Simulation summary

| compound | case | method | remark | result |
|---|---|---|---|---|
| aqueous deprotonation step [TeO(C6H4O2)(OH)3]⁻ → [TeO2(C6H4O2)(OH)2]²⁻ + H⁺ | ligand, in any protonation state: catecholate | ωB97M-V/C-PCM//B3LYP-D4 with no outer waters and a literature proton hydration energy | the same calculation in ωB97M-V/SMD missed its lab check | negative base-10 logarithm of the acid dissociation constant at 25 °C 15.9 |
| the aqueous equilibrium [Bi(C2O4)(H2O)6]⁺ ⇌ [Bi(C2O4)(OH)(H2O)3] + 2 H2O + H⁺ | ligand, in any protonation state: oxalate | r2SCAN-D4/SMD//B3LYP-D4 with no outer waters and a literature proton hydration energy | the same calculation in ωB97M-V/SMD missed its lab check; the method's mean absolute error on like measurements is 4.0 log units | negative base-10 logarithm of the acid dissociation constant at 25 °C 0.0 |
| acid–base equilibrium [Pb(NH3)2(H2O)3]²⁺ ⇌ H⁺ + [Pb(NH3)2(OH)(H2O)2]⁺ in aqueous medium | - | ωB97M-V/SMD//B3LYP-D4 with 12 explicit outer waters | this method missed its lab check; the method's mean absolute error on like measurements is 1.6 log units | negative base-10 logarithm of the acid dissociation constant at 25 °C 7.9; standard free energy of reaction (ΔG°_r, 25 °C) 44.9 kJ mol⁻¹ |
| the aqueous equilibrium [TiCl(H2O)5]²⁺ ⇌ [TiCl(OH)(H2O)4]⁺ + H⁺ | - | r2SCAN-D4/SMD//B3LYP-D4 with 12 explicit outer waters | the same calculation in ωB97M-V/SMD missed its lab check; the method's mean absolute error on like measurements is 2.6 log units | negative base-10 logarithm of the acid dissociation constant at 25 °C -1.8 |
| the aqueous equilibrium [Co(H3SiO4)(H2O)5]²⁺ ⇌ [Co(H3SiO4)(OH)(H2O)4]⁺ + H⁺ | ligand, in any protonation state: silicate | ωB97M-V/C-PCM//B3LYP-D4 with no outer waters and a literature proton hydration energy | the same calculation in ωB97M-V/SMD missed its lab check | negative base-10 logarithm of the acid dissociation constant at 25 °C -6.3 |
| [Fe(C2H7NO)(H2O)4]²⁺ = [Fe(C2H7NO)(OH)(H2O)2]⁺ + H2O + H⁺ (aqueous) | ligand, in any protonation state: ethanolamine | r2SCAN-D4/SMD//B3LYP-D4 with 12 explicit outer waters | the same calculation in ωB97M-V/SMD missed its lab check; the method's mean absolute error on like measurements is 2.6 log units | negative base-10 logarithm of the acid dissociation constant at 25 °C 7.8 |
| deprotonation of [Hg(C3H3O4)(OH)(H2O)2] to [Hg(C3H2O4)(OH)(H2O)2]⁻ and H⁺ in aqueous solution | ligand, in any protonation state: malonate | ωB97M-V/SMD//B3LYP-D4 with 12 explicit outer waters | this method missed its lab check; the method's mean absolute error on like measurements is 1.6 log units; a structure keeps a stray imaginary mode | negative base-10 logarithm of the acid dissociation constant at 25 °C 4.5; standard free energy of reaction (ΔG°_r, 25 °C) 25.8 kJ mol⁻¹ |
| the aqueous equilibrium [Co(C3H3O4)(H2O)5]²⁺ ⇌ [Co(C3H2O4)(H2O)4]⁺ + H2O + H⁺ | ligand, in any protonation state: malonate | PBE0-D3(BJ)/SMD//B3LYP-D4 with no outer waters and a literature proton hydration energy | the same calculation in ωB97M-V/SMD missed its lab check; the method's mean absolute error on like measurements is 4.1 log units | negative base-10 logarithm of the acid dissociation constant at 25 °C -5.4 |
| acid–base equilibrium [RhCl(H2O)5]²⁺ ⇌ H⁺ + [RhCl(OH)(H2O)4]⁺ in aqueous medium | - | ωB97M-V/SMD//B3LYP-D4 with 12 explicit outer waters plus a DLPNO-CCSD(T) correction found without them | the same calculation in ωB97M-V/SMD missed its lab check; the method's mean absolute error on like measurements is 1.9 log units | negative base-10 logarithm of the acid dissociation constant at 25 °C 0.6 |
| aqueous ionization of [La(C2H6O7P2)(H2O)6]⁺ to [La(C2H5O7P2)(H2O)5] and H⁺ accompanied by H2O loss | ligand, in any protonation state: 1-hydroxyethane-1,1-diphosphonate | ωB97M-V/C-PCM//B3LYP-D4 with no outer waters and a literature proton hydration energy | the same calculation in ωB97M-V/SMD missed its lab check | negative base-10 logarithm of the acid dissociation constant at 25 °C 4.9 |
| deprotonation of [Sn(H3SiO4)(OH)3(H2O)2] to [Sn(H3SiO4)(OH)4(H2O)]⁻ and H⁺ in aqueous solution | ligand, in any protonation state: silicate | PBE0-D3(BJ)/SMD//B3LYP-D4 with 12 explicit outer waters | the same calculation in ωB97M-V/SMD missed its lab check; the method's mean absolute error on like measurements is 2.2 log units | negative base-10 logarithm of the acid dissociation constant at 25 °C 3.5 |
| reaction [Co(C3H4N2)(H2O)5]³⁺ ⇌ [Co(C3H4N2)(OH)(H2O)4]²⁺ + H⁺ in aqueous solution | ligand, in any protonation state: imidazole | LC-ωPBE-D3(BJ)/SMD//B3LYP-D4 with no outer waters and a literature proton hydration energy | the same calculation in ωB97M-V/SMD missed its lab check; the method's mean absolute error on like measurements is 4.1 log units; a species may have a lower form | negative base-10 logarithm of the acid dissociation constant at 25 °C -3.0 |